Calculated properties

SnCdSeTe (P63mc) was studied in GLLB-SC, where its calculated band gap equals 0.79 eV.
Within GW (G0W0@r2SCAN), inverse perovskite Sr$_{3}$GeO (Pnma) (+2.4% axial strain along [010] at fixed cross-section) (remark: doubtful: the k-mesh, or the interpolation on it, may be too coarse) is found to have a calculated band gap of 0.85 eV.
Ca$_{5}$Bi$_{2}$O$_{2}$ (P4/mmm) ((001) plane strained biaxially by +2.4%) was studied in GW (G0W0@HSE06), where its calculated band gap equals 2.25 eV.
Within HSE06+D3, C$_{4}$H$_{5}$BrIN$_{3}$ (P-1) is found to have a calculated band gap of 3.03 eV.
Within DFT-PBEsol, A15 Ta$_{3}$Sn (+3% axial strain along [111] at fixed cross-section) is found to have a calculated band gap of 0.00 eV. In experiments on unstrained Ta3Sn (A15, Pm-3n), the band gap is 0 eV (a metal, no gap).
RuIr$_{3}$ (Pm-3m) (in the unit cell of ZrIr$_{3}$) was studied in DFT-r2SCAN, where its calculated band gap equals 0.00 eV.
K4NiPdSe4 (C2/m) (on the lattice of K4NiPdTe4) was studied in DFT-HSE06, where its calculated band gap equals 1.31 eV.
Within N12-SX, V$_{2}$Pt$_{2}$Se$_{7}$Te (P3m1) (spin polarisation off) is found to have a calculated band gap of 0.00 eV.